Simulation summary

compound, symmetry, functional, r2SCAN+SOC band gap [eV]
Li2TeI6, "R-3, no. 148", r²SCAN+SOC, 1.70
Rb2MgCdAs2, "P-4m2, no. 115", r²SCAN+SOC, 0.89
SrZn2As2, Pnma, r²SCAN+SOC, 0.77
RbLiPbCl4, "P21/m, no. 11", r²SCAN+SOC, 3.78
NaLa(NH2)4, "Cc, no. 9", r²SCAN+SOC, 3.24
Ca4P2Te, "I-42d, no. 122", r²SCAN+SOC, 1.95
C16H17NO, "P21, no. 4", r²SCAN+SOC, 4.04
BaCa2In6O12, "P-6, no. 174", r²SCAN+SOC, 2.75
Mg2In2Te5, "P-3m1, no. 164", r²SCAN+SOC, 0.65
trirubidium arsenate, "Pnma, no. 62", r²SCAN+SOC, 4.17
Na2CeAg2S4, C2/m, r²SCAN+SOC, 0.59
C6H8N2O2, "P21/c, no. 14", r²SCAN+SOC, 2.36
SnGeTe2, "Pnma, no. 62", r²SCAN+SOC, 0.26
strontium vanadate fluorapatite (Sr5V3O12F), -, r²SCAN+SOC, 4.42
Pd2GeO6, "Pnnm, no. 58", r²SCAN+SOC, 0.51
Ba2La2Se5, "Cmce, no. 64", r²SCAN+SOC, 1.64
BaSbO2At, Cmcm, r²SCAN+SOC, 2.37
half-Heusler TaRuSb, -, r²SCAN+SOC, 0.83
La(NO3)3, "P21/c, no. 14", r²SCAN+SOC, 3.84
PdSi3P2, "P1, no. 1", r²SCAN+SOC, 0.11
BaHfSe2S, P4/mmm, r²SCAN+SOC, 0.56
dirubidium disulfide, "Immm, no. 71", r²SCAN+SOC, 2.01
K2Pt(CN)4Br2, "P21/c, no. 14", r²SCAN+SOC, 2.21
CuScSe2, "P2/m, no. 10", r²SCAN+SOC, 0.55